Simulation summary

When the (010) surface of Sr3IrO6 [P21/c] (ending in O over O and SrO, from the bulk band edges) is calculated with r²SCAN, the ionization energy is 5.19 eV.
We ran r²SCAN on the (102) surface of Cu4CdZnSn2S8 [P-42m] (ending in half a plane of S over Cu2CdSnS4, from the bulk band edges) and found that its ionization energy is 5.44 eV.
We ran r²SCAN on a (0001) slab of potassium scandium double molybdate [P-3m1] (terminated by a half layer of KO<sub>2</sub>, with Mo beneath, from the bulk band edges) and found that its ionization energy is 7.01 eV.
When a (011) slab of NbSr<sub>2</sub>Li<sub>3</sub>N<sub>4</sub> [Pnnm] (Li-terminated, with Li and N beneath, from the bulk band edges) is calculated with r²SCAN, the ionization energy is 3.02 eV.
When a (001) slab of BaRe<sub>2</sub>O<sub>8</sub>·H<sub>2</sub>O [P-1] (terminated by a half layer of H, with a half layer of O, a half layer of H and O beneath, from the bulk band edges) is calculated with r²SCAN, the ionization energy is 7.92 eV.
When a (21-30) slab of wurtzite zinc telluride [P6<sub>3</sub>mc] (ZnTe-terminated, with ZnTe beneath, from the bulk band edges) is calculated with r2SCAN+rVV10, the ionization energy is 5.30 eV. In experiments on ZnTe (F-43m), the ionisation energy is 5.79 eV.
When a (001) slab of Ta<sub>2</sub>Tl<sub>4</sub>S<sub>11</sub> [P-1] (S-terminated, with Tl beneath, from the bulk band edges) is calculated with HSE06, the ionization energy is 5.39 eV.
We ran r2SCAN+rVV10 on a (10-110) slab of SmTlSe<sub>2</sub> [R-3m] (Se-terminated, with TlSm beneath, from the bulk band edges) (remark: 4f levels left out) and found that its ionization energy is 4.54 eV.